compound, symmetry, functional, result
Ba7 Ca2, No. 189, r²SCAN, Ba 5p orbital occupancy per atom 6.0; barycentre of the filled part of the Ba 5p band referenced to the Fermi energy -14.69 eV
Ag1 Pd1 Sr6, No. 163, r²SCAN, Pd 4d orbital occupancy per atom 9.8; barycentre of the filled part of the Pd 4d band referenced to the Fermi energy -3.05 eV; Ag 4d orbital occupancy per atom 9.9; barycentre of the filled part of the Ag 4d band referenced to the Fermi energy -5.23 eV